Calculated properties

When the Wulff shape of monoclinic (P21/c) ZrO2 (with water at a chemical potential of -1.0 eV from a free molecule's energy at 0 K, built from the faces (-101), (-111), (001), (010), (011), (100), (101), (110), (111)) is calculated with r2SCAN+rVV10 (remark: not checked against measurements), the area share of the (-111) faces is 19 %, the area share of the (111) faces is 14 %, the area share of the (001) faces is 8 %, the area share of the (100) faces is 8 %, the area share of the (010) faces is 7 % and the area share of the (-101) faces is 6 %.